First-principles data

* gas-phase dissociative ionization e⁻ + BBr3(NCMe) → BBr2(NCMe) + Br⁺ + 2 e⁻, NCMe: acetonitrile: PBE0-D3(BJ)//ωB97X-D3(BJ) (remark: not checked against measurements) thermochemical threshold at 0 K 14.55 eV
* ionizing electron–ZrF(NH2) collision in the gas phase that yields the ZrF cation, a neutral NH2 fragment and 2 free electrons: PBE0-D3(BJ)//ωB97X-D3(BJ) (remark: not checked against measurements; a ground state's spin is unsure) thermochemical threshold at 0 K 11.01 eV
* gas-phase dissociative ionization e⁻ + GeMe3(OPh) → GeMe3⁺ + OPh + 2 e⁻: B2GP-PLYP-D3(BJ)//ωB97X-D3(BJ) (remark: not checked against measurements; spin-contaminated) thermochemical threshold at 0 K 9.87 eV
* gas-phase dissociative electron attachment e⁻ + i-Si4H10 → Si(SiH3)3 + H⁻: r²SCAN-D4//ωB97X-D3(BJ) (remark: not checked against measurements) thermochemical threshold at 0 K 2.71 eV
* the gas-phase dissociative electron attachment e⁻ + ZnCl(hfac) → Zn(hfac)⁻ + Cl, hfac: hexafluoroacetylacetonato: ωB97M-V//ωB97X-D3(BJ) (remark: not checked against measurements) thermochemical threshold at 0 K 2.05 eV
* gas-phase electron-impact dissociative ionization e + C2F6 → CF3⁺ + CF3 + 2e, parent molecule: hexafluoroethane: ωB97M-V//ωB97X-D3(BJ) thermochemical threshold at 0 K 13.13 eV
* gas-phase ion-pair formation e⁻ + TaCpCl4 → TaCl4⁺ + Cp⁻ + e⁻: ωB97M-V//ωB97X-D3(BJ) (remark: not checked against measurements) thermochemical threshold at 0 K 8.35 eV
* gas-phase dissociative electron attachment e⁻ + Hf(OtBu)3 → Hf(OtBu)2 + OtBu⁻: ωB97M-V//ωB97X-D3(BJ) (remark: not checked against measurements) thermochemical threshold at 0 K 3.11 eV
* gas-phase dissociative ionization e⁻ + PH2(OEt) → PH(OEt) + H⁺ + 2 e⁻: B2GP-PLYP-D3(BJ)//ωB97X-D3(BJ) (remark: not checked against measurements) thermochemical threshold at 0 K 16.78 eV
* gas-phase dissociative electron attachment e⁻ + NiCl2(NCMe) → NiCl2⁻ + MeCN, NCMe: acetonitrile: r²SCAN-D4//ωB97X-D3(BJ) (remark: not checked against measurements) thermochemical threshold at 0 K -1.70 eV
* gas-phase dissociative electron attachment e⁻ + Ga(OEt) → Ga + OEt⁻: CCSD(T)//ωB97X-D3(BJ) (remark: not checked against measurements) thermochemical threshold at 0 K 2.48 eV
* RhFCl + F⁺ + 2e⁻ channel in the electron ionization of gas-phase RhF2Cl: CCSD(T)//ωB97X-D3(BJ) (remark: not checked against measurements) thermochemical threshold at 0 K 20.22 eV
* gas-phase dissociative ionization e⁻ + P(iPr)Cl2 → PCl2 + iPr⁺ + 2 e⁻: CCSD(T)//ωB97X-D3(BJ) (remark: not checked against measurements) thermochemical threshold at 0 K 10.28 eV
* gas-phase ion-pair formation e⁻ + GaCl2(OSiMe3) → GaCl(OSiMe3)⁺ (rearranged) + Cl⁻ + e⁻: PBE0-D3(BJ)//ωB97X-D3(BJ) (remark: not checked against measurements) thermochemical threshold at 0 K 6.66 eV
* gas-phase ion-pair formation e⁻ + PO(OMe)2 → PO(OMe)⁻ + OCH3⁺ (rearranged) + e⁻: r²SCAN-D4//ωB97X-D3(BJ) (remark: not checked against measurements) thermochemical threshold at 0 K 8.97 eV
* the gas-phase dissociative electron attachment e⁻ + CHF2O → CHF2 + O⁻, parent molecule: difluoromethoxy radical: ωB97M-V//ωB97X-D3(BJ) (remark: not checked against measurements) thermochemical threshold at 0 K 2.86 eV